We ran LAK on r2SCAN geometries on a Zn atom (bonded to 4 O at 1.92 to 2.02 Å) in a-In–Ga–Zn–O with cation ratio In:Ga:Zn = 1:3:2 (defect-free, quenched sample 1) (remark: such values missed their lab check; a learned potential made the glass) and found that its quadrupole coupling C_Q of ⁶⁷Zn is 15.6 MHz.

We ran ωB97M-V//ωB97X-D3(BJ) on the gas-phase dissociation GaHEt⁺ → GaEt + H⁺ (remark: not checked against measurements) and found that its dissociation energy at 0 K is 8.78 eV.

We ran PBE0-D3(BJ)//ωB97X-D3(BJ) on gaseous FeBr2(CO)4⁺ (doublet, cation of: dibromotetracarbonyliron) and found that its electronic energy of the quartet relative to the doublet is 0.55 eV.

When the reaction O(surface) + 2 HF(g) → 2 F(surface) + H2O(g) on initially bare MgO(100), after replacing 11.4 O per nm² by 2 F each (1.41 nm² cell) is calculated with HSE06//r2SCAN+rVV10 (remark: not checked against measurements; a rebuilt layer, which a real surface needn't reach; the slab may be too thin), the mean reaction energy (from zero up to this coverage) is -2.05 eV and the mean reaction energy (from 8.5 per nm² up to this coverage) is -1.59 eV.

We ran r²SCAN on H interstitial in amorphous In-Zn-O (In:Zn = 1:1) (charge +1, as a hydroxyl whose O is bonded to In at 2.15 Å, In at 2.18 Å, In at 2.54 Å, with the next O 1.68 Å from H) (remark: a learned potential made the glass; this method's wavenumbers just missed their lab check) and found that its harmonic O-H stretch wavenumber is 3127 cm-1, its O-H bond length is 0.993 Å and its Bader charge of H is 0.62 e.

We ran ωB97M-V//ωB97X-D3(BJ) on TiCl2(NH2)⁺ → TiCl(NH2)⁺ + Cl (gas phase) (remark: not checked against measurements) and found that its dissociation energy at 0 K is 3.70 eV.

When the etch step (*Si)2(*SiCl)Si• + CF4(g) → (*Si)2(*SiCl)SiF + CF3(g) (the dangling bond taking F from CF4) on Cl/Si(100)-(2×1) with Cl-Si-Si-Cl dimers (1.18 nm² cell) is calculated with r2SCAN+rVV10 (remark: its k-points omit Γ, so the gap may be too wide), the lowest unoccupied level of the slab (after the step, with any gaseous product gone, relative to vacuum) is -4.77 eV.

We ran RPBE on a substitutional Ru impurity (Ru_Au) in Au and found that its local moment on the solute is 0.0 μB and its change in the total moment from the defect is 0.0 μB.